Computed values

crystal, case, functional, remark, ¹⁷O quadrupole coupling constant (C_Q) [MHz]
a-InGaZnO4 at a low density of 5.53 g/cm³, "O atom (bonded to 2 In and 1 Ga; 2.59 Å from the defect) at an O vacancy (charge +2; the missing O was bonded to 1 In and 2 Ga; nearest metals In at 2.1 Å, Ga at 2.6 Å, Ga at 2.6 Å, In at 3.3 Å and Zn at 3.4 Å)", LAK on r²SCAN geometries, such values missed their lab check; a learned potential made the glass, -3.06